CsRbAl2S4 [#5] by r2SCAN meta-GGA => average distance d_avg from Rb to the 8 nearest atoms 3.659 Å, average distance d_avg from Cs to the 8 nearest atoms 3.663 Å